DFT results

Crystal	System	Functional	Remark	Barrier to hop into a neighbouring Mo vacancy [eV]
Mo-site Zn in amorphous MoN	mean over sites	r2SCAN	not checked against measurements; a learned potential made the glass; other atoms move most in some hops; only 2 sites gave a value; sites were chosen for an easy hop of the host's atom	0.52
Mo-site Bi in amorphous Mo2C	mean over sites	r2SCAN	not checked against measurements; a learned potential made the glass; some hops end in hardly any well; only 2 sites gave a value; sites were chosen for an easy hop of the host's atom	0.65
Mg on Mo's site in amorphous MoN	mean over sites	r2SCAN	not checked against measurements; a learned potential made the glass; other atoms move most in some hops; sites were chosen for an easy hop of the host's atom	0.44
P on Mo's site in amorphous MoN	mean over sites	r2SCAN	not checked against measurements; a learned potential made the glass; some hops don't start from their lowest state; some hops end in hardly any well; sites were chosen for an easy hop of the host's atom	1.14
Mo-site Re in amorphous MoN	mean over sites	r2SCAN	not checked against measurements; a learned potential made the glass; sites were chosen for an easy hop of the host's atom	1.36